Simulation summary

DFT (r2SCAN) predicts that NaCaBe2(BO3)2F (Cc) has a C11 of 207 GPa, a C12 of 38.3 GPa, a C13 of 28.8 GPa, a C22 of 215 GPa, a C23 of 29.4 GPa and a C33 of 130 GPa.
DFT (r2SCAN) predicts that PdSrP$_2$O$_7$ (Imma) has a C44 of 46.1 GPa, a C55 of 26.3 GPa and a C66 of 19.2 GPa.
DFT (r2SCAN) gives Zn$_2$Ag$_2$Sc (Cm) a C44 of 12.9 GPa, a C55 of 13.3 GPa, a C66 of 42.8 GPa, a C15 of 8.2 GPa, a C25 of -9.4 GPa and a C35 of 0.3 GPa.
r2SCAN+rVV10 predicts that ZnC8O4F4·4H2O (P-1) has a C44 of 18.9 GPa, a C55 of 30.0 GPa, a C66 of 15.7 GPa, a C14 of -4.8 GPa, a C15 of -17.9 GPa and a C16 of 7.8 GPa.